DFT results

With r2SCAN+D3(BJ)+SOC, we obtain for Bi2AsSe(11-20) surface in R-3m (10.2 Å thick) an E_vac − E_F of 4.39 eV.